OH-terminated SiO2(101) (α-cristobalite, single silanols, 4.9 OH nm⁻²), etch step (*O)2GeF2 + H2O(g) → (*O)GeF2(OH) + *OH (H2O breaking the Ge-O back bond; once the site has reacted with 1 HF; Ge in place of the reacting Si atom), 1.63 nm² cell by r²SCAN+rVV10 => computed gap of the thin slab with its surface states (before the step) 6.22 eV, computed gap of the thin slab with its surface states (at the transition state) 6.07 eV, computed gap of the thin slab with its surface states (with the products adsorbed) 6.04 eV